monoclinic LiCaAlN<sub>2</sub> (space group P2<sub>1</sub>/c, monoclinic)
functional: DFT (r2SCAN)
formation energy from the elements: -1.20 eV/atom

trigonal Ba<sub>3</sub>Sr<sub>4</sub>Ca<sub>2</sub>Mg<sub>6</sub>Cu<sub>6</sub>P<sub>12</sub> (space group P-3, trigonal)
functional: hybrid DFT (HSE06)
formation energy from the elements: -0.97 eV/atom